Task: estimate the PET-OMat-S (machine-learned potential) result for cubic LiMg4B3N6 [Im-3m].
Answer: VRH shear modulus G 50.81 GPa, Young's modulus E in the Hill approximation 129.3 GPa, elastic constant C11 199.0 GPa, elastic constant C12 42.64 GPa, elastic constant C44 37.82 GPa and maximum zone-centre vibrational frequency of the computational cell 1858 cm-1

Task: estimate the r2SCAN result for oxygen-site chlorine (Cl_O) (site 3 of 3) in orthorhombic lithium orthoarsenate [Pmn21] (1 in every 16 substituted).
Answer: cell parameter a 6.302 Å, unit cell dimension b 5.371 Å, cell parameter along the c axis 5.188 Å, average of the 4 shortest interatomic distances from the doping site 2.321 Å and change in cell volume per atom 5.933 %